First-principles data

We ran r2SCAN on Ba2PaN3 (No. 12) and found that its Ba 5p electron count per atom (filled states) is 5.9, its mean energy of the filled barium 5p states measured from the valence band edge is -12.66 eV, its Pa 6d electron count per atom (filled states) is 2.2, its mean energy of the filled protactinium 6d states measured from the valence band edge is -2.41 eV, its Pa 5f electron count per atom (filled states) is 1.5 and its mean energy of the filled protactinium 5f states measured from the valence band edge is -1.13 eV.